Simulation summary

Br<sub>15</sub>ClLi<sub>8</sub>Mn<sub>4</sub> (Imm2); hybrid DFT (HSE06); lattice parameter a 7.777 Å; b-axis length 15.48 Å; lattice constant c 11.09 Å
Ag<sub>2</sub>GaMg<sub>2</sub>Y<sub>2</sub> (Cm); DFT (LDA); D(E) averaged from about 0.4 eV below to about 0.4 eV above E<sub>F</sub> 0.658 states/eV per atom
Cu<sub>2</sub>I<sub>4</sub>Zn (I-42m); DFT (r2SCAN); lattice parameter a 6.072 Å; lattice constant c 11.91 Å
PbS<sub>5</sub>Sr<sub>4</sub> (I4/m), (110) slab, 13.3 Å thick film; DFT (r2SCAN); surface formation energy 0.71 J/m2
CuAu-ordered copper aluminum selenide (P-4m2), Ni at the Cu position (Ni<sub>Cu</sub>), 1 out of 8; DD-r2SCANH; total spin moment m<sub>s</sub> of the cell 1 μ_B; largest local magnetic moment (spin contribution) 0.869 μ_B
M'-yttrium orthotantalate (P2/c), Rh at the Y position (Rh<sub>Y</sub>), 1 out of 4; hybrid DFT (HSE06); substitutional energy 8.66 eV
AlGa<sub>2</sub>N<sub>5</sub>Sc<sub>2</sub> (R3m), neutral F in an interstitial position (F<sub>i</sub>), 40 atoms/cell; hybrid DFT (HSE06); calculated HOMO-LUMO energy gap ΔE<sub>HL</sub> 0.000 eV
Ag<sub>4</sub>BiSb<sub>3</sub>Sr<sub>2</sub> (C222), Si at the Sb position (Si<sub>Sb</sub>) (4-fold site), 1 out of 9; optB88-vdW; D(E) averaged from about 0.4 eV below to about 0.4 eV above E<sub>F</sub> 0.269 states/eV per atom
CsNiBr3 (P63/mmc), (11-20) surface, 11.1 Å film; DFT-PBEsol; net spin moment 0.40 Bohr magnetons per atom
GeSbY<sub>2</sub>, (001) film, approximately 8 Å thick, indexed in the ordered unit cell, with Lu on the outermost Y sites; DFT-PBEsol; D(E) averaged from about 0.2 eV below to about 0.2 eV above E<sub>F</sub> 0.530 states/eV per atom
Bi<sub>2</sub>CoHf<sub>4</sub> (I4/mcm); PET-OMat-S (machine-learned potential); volume per atom 22.8 Å3/atom
CuI2O6 (P21), Mn substituting for Cu, 1 in 4; DFT-PBEsol; calculated widest band gap in the vicinity of the Fermi level 0.335 eV; calculated HOMO-LUMO energy gap ΔE<sub>HL</sub> 0.000 eV
PdSi<sub>2</sub>Ti<sub>2</sub> (C2/m), As at the Si position (As<sub>Si</sub>) (next to 3 Pd, 1 Si and 5 Ti), 1 out of 12; DFT (r2SCAN); lattice parameter a 9.958 Å; b-axis length 3.799 Å; lattice constant c 9.073 Å; mean dopant–neighbour distance over the 9 closest atoms 2.597 Å; ΔV<sub>atom</sub>/V<sub>atom</sub> 0.675 %
Cu<sub>6</sub>Pt (R-3m), (10-11) slab, 6.9 Å thick film; r2SCAN+D3(BJ); D(E) averaged from about 0.2 eV below to about 0.2 eV above E<sub>F</sub> 0.299 states/eV per atom
Al<sub>6</sub>AsP<sub>5</sub> (C222); TPSS; calculated widest band gap in the vicinity of the Fermi level 1.544 eV; calculated HOMO-LUMO energy gap ΔE<sub>HL</sub> 1.544 eV
Fr9Bi2Sb (Immm); DFT-PBEsol; calculated band-gap energy 0.00 eV
Te<sub>2</sub>Ti<sub>6</sub>Zn (P-62m), (10-10) slab, 6.1 Å thick film; DFT-PBEsol; surface formation energy 1.46 J/m2
Co<sub>3</sub>Ni<sub>5</sub> (P2/m); rev-vdW-DF2; D(E) averaged from about 0.4 eV below to about 0.4 eV above E<sub>F</sub> 1.210 states/eV per atom; spin polarization ratio near the Fermi energy -64.30 %; largest local magnetic moment (spin contribution) 1.635 μ_B
rhombohedral Al4C3 (R-3m), Bi substituting for Al (site 1 of 2), 1 in 28; MACE-MPA-0 (machine-learned potential); substitutional energy 5.02 eV
CuGe<sub>2</sub>Ni<sub>5</sub> (Pbam), Bi at the Ge position (Bi<sub>Ge</sub>), 1 out of 8; SOGGA11; D(E) averaged from about 0.4 eV below to about 0.4 eV above E<sub>F</sub> 0.572 states/eV per atom
AuV<sub>5</sub> (Cmmm), (100) slab, 6.5 Å thick film; r2SCAN+SOC (remark: doubtful: it includes the strain energy of another functional's geometry); surface formation energy 2.61 J/m2
BiSb<sub>5</sub>Se<sub>6</sub>Te<sub>3</sub> (Cm), sheet, 1L; DFT (LDA); ionization potential 5.58 eV
CdZn3Te4 (R3m), (11-20) surface, 8.7 Å film; HLE16; calculated lowest direct band-gap energy E<sub>dir</sub> 2.496 eV
AlGaN<sub>4</sub>Sc<sub>2</sub> (C2/m), (010) slab, 4.6 Å thick film; EV93; EA 2.55 eV
Co<sub>6</sub>CuPd (Amm2); DFT (r2SCAN); D(E) averaged from about 0.4 eV below to about 0.4 eV above E<sub>F</sub> 0.615 states/eV per atom; spin polarization ratio near the Fermi energy -59.62 %; largest local magnetic moment (spin contribution) 2.049 μ_B
Zr3S (Cmcm); DFT-PBEsol; volume per atom 18.8 Å3/atom
Ti2InN (R3m), (11-20) surface, 9.1 Å film; DFT (LDA); electron work function 3.65 eV
CCr<sub>2</sub>Sc<sub>2</sub>Si<sub>2</sub> (C2/m), (100) slab, 4.2 Å thick film; PBEsol+DMFT; largest persistent d-electron local moment in the paramagnet 3.611 μ_B; largest instantaneous d-electron local moment 3.823 μ_B
ε-titanium(II) oxide, Li at the Ti position (Li<sub>Ti</sub>) (3-fold site), 1 out of 18; hybrid DFT (HSE06); D(E) averaged from about 0.4 eV below to about 0.4 eV above E<sub>F</sub> 0.168 states/eV per atom
Mn2Au3Al (P4mm), (110) surface, 7.1 Å film; DFT-PBEsol; D(E) averaged from about 0.2 eV below to about 0.2 eV above E<sub>F</sub> 0.428 states/eV per atom; largest local magnetic moment (spin contribution) 4.038 μ_B
Al<sub>2</sub>I<sub>2</sub>La<sub>3</sub> (P-1), neutral Al on the I site (Al<sub>I</sub>) (next to 5 La), 28 atoms/cell; DFT (r2SCAN); D(E) averaged from about 0.4 eV below to about 0.4 eV above E<sub>F</sub> 0.682 states/eV per atom
SrLaRu2Si2 (P4mm), neutral Ru-on-La antisite, 24-atom cell; hybrid DFT (HSE06); D(E) averaged from about 0.4 eV below to about 0.4 eV above E<sub>F</sub> 0.516 states/eV per atom